Computed values

Q: What does PBEsol give for a neutral Mn vacancy in V2MnFe [P4/mmm] (32-atom cell, from the pure elements)?
A: The ΔE_f is 2.11 eV.

Q: What does mBJ give for a neutral Ge monovacancy (next to 1 Ge and 3 Si) in Ge₂Si [No. 156] (supercell of 24 atoms)?
A: The computed widest DOS gap near the Fermi level E_F is 0.237 eV and the computed HOMO-LUMO energy gap ΔE_HL is 0.000 eV.

Task: estimate the PBE result for MnZn₂Te₃ [No. 8].
Answer: cell length a 7.611 Å, cell parameter along the b axis 13.21 Å and c lattice constant 4.367 Å

Task: estimate the LDA result for the AuCuSn₂(010) surface [No. 44] (10.7-Å-thick slab) (remark: doubtful: it includes the strain energy of another functional's geometry).
Answer: surface energy γ 1.46 J/m²

As measured, GaSe (P63/mmc) has an electron mass of 0.5 m_e (hexagonal, in the basal plane).
Q: What does PBE+D3(BJ) give for β-GaSe [P63/mmc]?
A: The conduction-band effective mass is 0.11 m_0.

Task: estimate the PBE result for a neutral Ta-on-Al antisite (site 6 of 6) in TiTa₂NbAl₁₂ [No. 47] (supercell of 32 atoms).
Answer: mean outward displacement of first-shell atoms from the defect site 0.004 Å and displacement d_max of the most displaced host atom 0.051 Å

Task: estimate the LDA result for a (101̄0)-oriented film of ZrN (t ≈ 11 Å, outermost N atoms replaced with C).
Answer: vacuum work function 4.53 eV

Task: estimate the PBEsol result for CoNi₂Si₆ [No. 164].
Answer: density of states within about 0.2 eV of the Fermi energy 0.177 states/eV per atom